Calculated properties

[hybrid DFT (HSE06)] Ac1 Bi1 Cd2 O6 [R3, #146] (remark: doubtful): calculated maximum gap around the Fermi energy = 2.186 eV